Q: What does rev-vdW-DF2 give for NH on θ = 0.25 ML O (fcc hollows, 2×2) on Ir(111) (intact molecule, surface coverage 0.98 nm^-2)?
A: The shortest bond from adsorbate N to surface Ir is 2.00 Å.